a-InGaZnO₄ (low density, 5.24 g/cc), O atom (bonded to 1 In and 2 Zn; 3.70 Å from the defect) at an O vacancy (charge 0; the missing O was bonded to 1 In and 3 Zn; nearest metals Zn at 1.8 Å, In at 1.9 Å, Zn at 2.3 Å and Zn at 2.7 Å)
functional: r²SCAN
remark: such values missed their lab check; a learned potential made the glass; the sign means little, as η is near 1
quadrupole coupling C_Q of ¹⁷O: 4.38 MHz
field-gradient asymmetry η: 0.91